Calculated properties

Crystal, Space group, Functional, Result
V2SrO5, Pmmn, hybrid DFT (HSE06), calculated smallest direct gap 3.33 eV
LiTlPbCl4, P21/m, hybrid DFT (HSE06), calculated smallest direct gap 4.56 eV; calculated E_g (with SOC) 3.94 eV; calculated E_g^dir (with SOC) 3.98 eV